Calculated properties

Compound, System, Method, Remark, Result
bare MgO(100) surface, "one impact of a neutral 50 eV Ar atom, incident along the normal, on a line that passes 1.09 Å from O at the top and 1.11 Å from Mg at the top, slab at 0 K", r2SCAN molecular dynamics, "not checked against measurements; one trajectory, not a mean", exit angle of the reflected Ar (from the normal) 5 degrees; scattering angle of the reflected Ar (from its incident direction) 175 degrees
trimethylsilylated amorphous SiO2 (2.1 OSiMe3 and 2.1 OH per nm²), "one impact of a neutral 25 eV Ar atom, incident along the normal, aimed at a point 0.1 Å from the highest Si atom, on a line that passes 1.55 Å from H 1.8 Å above the top and 1.67 Å from H 1.9 Å above the top, slab at 0 K", r2SCAN molecular dynamics, "not checked against measurements; one trajectory, not a mean; a learned potential made the glass", exit angle of the reflected Ar (from the normal) 28 degrees; scattering angle of the reflected Ar (from its incident direction) 152 degrees; exit angle of the CH3 ejected from the front (from the normal) 12 degrees